cleavage of hydrogen from surface-bound CNH<sub>2</sub>, with CNH and H both staying adsorbed, on Ni<sub>2</sub>Al<sub>3</sub>(10-11) terminated by aluminum was studied in RPBE//rev-vdW-DF2, where its forward barrier E<sub>a</sub>,fwd, referenced to the adsorbed reactant equals 1.73 eV.